Calculations on BiSbSTeSe (Cm, no. 8) with r2SCAN+D3(BJ) yield a density of 6.426 g/cm³, a mean distance to the nearest neighbour of 2.802 Å, a lattice constant a of 20.03 Å, a lattice constant b of 4.116 Å, a lattice constant c of 7.169 Å and a β of the conventional cell of 95.43 °.
Calculations on In$_{4}$GaAsP$_{4}$ (Imm2, no. 44) with r2SCAN meta-GGA yield a density of 4.814 g/cm³, a mean distance to the nearest neighbour of 2.518 Å, a lattice constant a of 4.134 Å, a lattice constant b of 4.135 Å, a lattice constant c of 29.38 Å and a mean distance from the P site to its 4 nearest neighbours of 2.520 Å.